surface-fluorinated monoclinic HfO₂(001) bearing 7.6 bridging fluorine atoms per square nanometer, surface Hf atom (bonded to 4 O, 2 F and H; 1.1 Å below the adsorbate-free surface's top heavy atom) beside intact adsorbed B2H6, coverage 0.95 per nm²; PBEsol ΔSCF on r²SCAN+rVV10 geometries (remark: its lab check passed, but had no case like this; one of several forms of this termination; the surface is metastable, as it has a lower form; its calibration, in a metal, may not carry over; at best metastable, as a reacted form is lower; less sure for a transition metal in a compound); BE(Hf 4f7/2) relative to E_vac of the surface prior to adsorption (single-line experimental calibration) 22.30 eV